DFT results

| crystal | space group | case | functional | remark | result | experimental value |
|---|---|---|---|---|---|---|
| LaRhBN | #129 | - | rev-vdW-DF2 | - | average DOS within approximately ±0.4 eV of the Fermi level 0.203 states/eV per atom | - |
| ordered HfS1.4Se0.6 | #8 | - | DFT-PBEsol | - | calculated E_g 0.69 eV | - |
| Mg6Pd2Zn | #164 | (11-20)-oriented surface, 9.2 Å film | r²SCAN+SOC | - | electron work function 3.90 eV | - |
| CaCu2GeS4 | #121 | (100)-oriented surface, 8.7 Å film | DFT-HSE06 | - | average distance from each atom to its closest neighbor 2.291 Å; z_max − z_min of the slab's atomic positions 8.485 Å; minimum nearest-neighbour distance 2.205 Å | - |
| MgCoO3 | #148 | (10-11)-oriented surface, 8.1 Å film | HISS | - | conduction band minimum below the vacuum level 3.66 eV | - |
| K5CoPoO2 | P4/mmm | - | DFT-r2SCAN | - | lattice constant a 5.446 Å; unit cell dimension c 8.915 Å | - |
| ordered Cd0.8Zn0.2Se0.4Te0.6 | #44 | - | optB88-vdW | - | CBM effective mass 0.05 m₀ | - |
| FeVO4 | I-4m2 | Sn substituting for V, 1 in 4 | DFT-HSE06 | - | calculated largest eigenvalue gap in the neighborhood of the Fermi level 2.737 eV; calculated ε(lowest unoccupied) − ε(highest occupied) 0.232 eV; M_tot per cell 1 μB; largest atomic spin magnetic moment 4.068 μB | undoped FeVO4 (P-1): optical gap 2.1 eV |
| RbCN4HO | P-1 | - | DFT-PBEsol | - | lattice constant a 4.847 Å; lattice constant b 7.087 Å; unit cell dimension c 7.675 Å | - |
| YNi2Ge | - | (10-10) slab, about 10 Å thick (on the ordered crystal's own axes), with Au for the outermost Ni | DFT-PBEsol | - | average distance from each atom to its closest neighbor 2.536 Å; vertical distance between the top and bottom atoms 9.614 Å; nearest-neighbour separation between a substitutional atom and the host film 2.648 Å | - |
| AuSn2Sb | R-3m | (10-10) surface, 7.3 Å film | DFT-r2SCAN | doubtful | average DOS within approximately ±0.2 eV of the Fermi level 0.290 states/eV per atom | - |
| HgMnO3 | #148 | neutral Hg vacancy (VHg), 40-atom cell | HLE17 | - | M_tot per cell 1.999 μB; largest atomic spin magnetic moment 3.068 μB | - |
| CaIrPtSi2 | #129 | neutral Ca vacancy (VCa), 30-atom cell | DFT-PBEsol | - | average DOS within approximately ±0.4 eV of the Fermi level 0.387 states/eV per atom | - |
| VTaO4 | P21/c | (001) surface, 10.0 Å film | DFT-HSE06 | - | average distance from each atom to its closest neighbor 1.910 Å; z_max − z_min of the slab's atomic positions 9.200 Å; minimum nearest-neighbour distance 1.849 Å | - |
| PdF5 | #15 | neutral F vacancy (VF) (site 3 of 3), 36-atom cell | HSE06+D3(BJ) | - | average DOS within approximately ±0.4 eV of the Fermi level 0.395 states/eV per atom | - |
| La2YSb3O8I2 | #107 | - | DFT-HSE06 | - | LaY2O4I–LaSb2O4I mixing energy (P4/mmm endmembers as reference) -31.51 meV per atom | - |
| CdSn2I6 | #12 | - | PET-OMAD-S+D3(BJ) (machine-learned potential) | - | average volume per atom 35.3 A^3/atom | - |
| Ga6NAs4Sb | #8 | - | DFT-HSE06 | - | average DOS within approximately ±0.4 eV of the Fermi level 0.059 states/eV per atom | - |
| cubic Mg2Ge | - | substitutional Cr on the Mg site (CrMg), 1 in 32 | PBEsol+DMFT | - | maximum dynamically screened moment of a d shell in the paramagnetic state 4.512 μB; max. instantaneous d moment 4.574 μB | - |
| stannite Cu2CdSiTe4 | I-42m | Re substituting for Cd, 1 in 4 | DFT-r2SCAN | doubtful: the k-mesh, or the interpolation on it, may be too coarse | average distance from the dopant site to its 4 nearest neighbors 2.593 Å; relative change in volume per atom -1.300 % | - |
| alpha-Sb2Te3 | - | substitutional Pd on the Sb site (PdSb), 1 in 14 | optB88-vdW | doubtful: it includes the strain energy of another functional's geometry | ΔE_sub 0.30 eV | - |
| SrCa2Zn2 | - | (100) slab, about 9 Å thick (on the ordered crystal's own axes), with Ba for the outermost Ca | DFT-HSE06 | - | electron work function 2.50 eV | - |
| Sc2Ga3AlN6 | #10 | neutral Ga vacancy (VGa) (site 2 of 2), 24-atom cell | DFT-r2SCAN | - | average nearest-neighbor outward relaxation at the defect site 0.149 Å; largest atomic shift in the host crystal 0.241 Å | - |
| MgRuRhSi | #216 | (110)-oriented surface, 10.5 Å film | DFT-PBEsol | - | surface energy 1.98 J/m2 | - |